Computed values

## In-Sn compound InSn [Pm-3m]
PBEsol results
mean atomic volume: 26.1 Å³ per atom

## sodium scandium oxide NaScO2 [I4_1/amd]
LDA (VWN) results
calculated smallest direct gap: 3.424 eV

## strontium calcium zirconium oxide SrCaZr2O6 [Imm2], under an applied pressure of 5 GPa
LDA results
remark: without LO-TO splitting
highest phonon wavenumber at q = 0 (without LO–TO splitting): 826 cm-1

## PtOS [P4/nmm]
HSE06 results
calculated Eg: 0.00 eV